CaAgCoF6 in Pmmm was studied in r2SCAN+U, where its maximum local magnetic moment equals 3.12 μ_B, its μ_0M_s equals 0.00 T and its E(lowest non-FM order) − E(FM) equals -48 meV per magnetic atom.

Within r2SCAN+U, triclinic BaV6O16 in P-1 is found to have a magnetic moment of 0.0 Bohr magnetons per atom.

BeAl2As2Te in P3m1 was studied in r2SCAN+rVV10, where its magnetic moment equals 0.0 Bohr magnetons per atom.

orthorhombic BaHfAg4 in Pmma was studied in DFT (r2SCAN), where its V/N equals 25 A^3/atom.

Within DFT (r2SCAN), tetragonal NdMn2SnSi in I4mm is found to have a modulus of rigidity of 48 GPa and an E-modulus of 118 GPa.

Within DFT (r2SCAN), tetragonal MnAl2 in P4/mmm is found to have a mass density of 3.67 g/cc, an E_coh of 3.63 eV/atom and a N(EF) of 0.579 per eV per atom.

triclinic Cu4TaO4 in P1 was studied in DFT (r2SCAN), where its formation energy per atom equals -1.4 eV/atom.

Within r2SCAN+rVV10, triclinic CuAuSeO4 in P1 is found to have a maximum local magnetic moment of 0.70 μ_B, a μ_0M_s of 0.00 T, a magnitude of the spin polarization at the Fermi level of 0.00 % and an E(lowest non-FM order) − E(FM) of -10 meV per magnetic atom.

monoclinic Bi2NiSiS6 in P21/c was studied in r2SCAN+rVV10, where its calculated minimum direct band gap equals 1.03 eV.

Within DFT (r2SCAN), tetragonal Fe2CuBe2Al in P4/mmm is found to have a V/N of 11 A^3/atom.

monoclinic Zn2In2Se5 in P21 was studied in r2SCAN+rVV10, where its formation energy per atom equals -0.7 eV/atom.

Within r2SCAN with independent particles and HSE06's gap, at 589 nm, orthorhombic NbVO5 in Pnma (gap: HSE06, wavelength: 589, thickness: 500) is found to have a refractive index n at 589 nm (below the direct band gap) of 2.23 and a birefringence Δn at 589 nm for a photon energy below the direct gap of 0.025.

orthorhombic AlMoSiO5 in Pmc21 was studied in hybrid DFT (HSE06), where its calculated Eg equals 3.4 eV.

Within r2SCAN+U, triclinic NiIn3O6 in P-1 is found to have a mass density of 6.94 g/cc, an energy above the lowest-energy combination of other phases of 47 meV atom⁻¹ and a N(EF) of 0.05 per eV per atom.

Within r2SCAN+U, triclinic Cu2VO3 in P-1 is found to have a mass density of 5.70 g/cc and a N(EF) of 0.031 per eV per atom.

Within derived from DFT (r2SCAN), K8SrCaW4ReO20(AsO4) in P1 is found to have an Eg (r2SCAN starting point of G0W0) of 2.83 eV.

tetragonal Cu2ZnGeS4 (copper zinc germanium sulfide) in P-42m was studied in AFQMC on cohesion (against r2SCAN), where its ΔE_coh (AFQMC − DFT) equals 0.00 eV/atom.

Within DFT (r2SCAN), cubic CoBe4Ga in F-43m is found to have a magnetic moment of 0.0 Bohr magnetons per atom.

tetragonal Co6InN3 in P4mm was studied in DFT (r2SCAN) (remark: the magnetic order is undecided), where its maximum local magnetic moment equals 2.08 μ_B, its μ_0M_s equals 0.76 T, its magnitude of the spin polarization at the Fermi level equals 53 % and its E(lowest non-FM order) − E(FM) equals 0.0 meV per magnetic atom.

Within DFT (r2SCAN), orthorhombic Sc4MgSi2 in Ibam is found to have a formation energy per atom of -0.6 eV/atom.

the monoclinic Ta6C5 (10-1) surface in C2/m was studied in DFT (r2SCAN), where its electron work function equals 3.6 eV.

triclinic Ge2WO5 in P-1 was studied in DFT (r2SCAN), where its V/N equals 12 A^3/atom.

CsSrRhH6 in F-43m was studied in DFT (r2SCAN), where its formation energy per atom equals -0.5 eV/atom.

Within DFT (r2SCAN), orthorhombic HoTi2Al in Cmcm (remark: 4f moments left out) is found to have a magnetic moment of 0.0 Bohr magnetons per atom.

Within DFT (r2SCAN), monoclinic Cr2W2O9 in C2/c is found to have a maximum local magnetic moment of 2.27 μ_B, a μ_0M_s of 0.00 T and an E(lowest non-FM order) − E(FM) of -36 meV per magnetic atom.

the cubic Zn2Co3IrS8 (100) surface in P4332 (without spin polarization) was studied in DFT (r2SCAN), where its ionization potential equals 5.2 eV.

Within DFT (r2SCAN), tetragonal Mn3Ge is found to have a V/N of 13 A^3/atom.

Within DFT (r2SCAN), monoclinic Sn2Ge in Cc is found to have a formation energy per atom of 0.0 eV/atom.

Within PBEsol+DMFT at 600 K with a fixed double counting, cubic CuNi2S4 in Fd-3m (double counting: fixed, kelvin: 600) is found to have a smaller of the magnetic-ion shares of the valence and conduction band edge states in DMFT, taken as 0 when no gap exists or a wide band sets it of 0.00 %.

Within DFT (r2SCAN), ScFeSi in Pnma is found to have a modulus of rigidity of 70 GPa and an E-modulus of 173 GPa.

Within r2SCAN+rVV10, B2As in C2/m is found to have a calculated Eg of 1.9 eV.

cubic Y4Rh6PtGe6 in Im-3m was studied in DFT (r2SCAN), where its B0 equals 144 GPa.